Calculated properties

r2SCAN+rVV10 gives selenium tetrachloride (SeCl4) (Fd-3m) an enthalpy of formation of -0.33 eV atom⁻¹. Measurements on SeCl4 (C2/c) find a formation enthalpy of -188.3 kJ/mol (298 K).
HSE gives KNaCa2(CO3)2F2 (P-3m1) an average volume per atom of 15.6 Å^3/atom.
an independent-particle absorption spectrum (r2SCAN, shifted to HSE06's gap) predicts that CaBr2O4 (C2/m) (gap: HSE06, wavelength: 589, thickness: 500) has a calculated absorption onset relative to the band gap of 0.08 eV, a polarization anisotropy of the absorption onset of 0.87 eV, an optical absorption coefficient α at 589 nm of 0.00 per μm, a theoretical maximum solar cell efficiency for a film 500 nm thick of 5.4 %, a refractive index at a wavelength of 589 nm of 2.08 and a 589 nm birefringence of 0.657.
HSE gives LiSi5BO12 (P21) a calculated minimum direct band gap of 7.53 eV.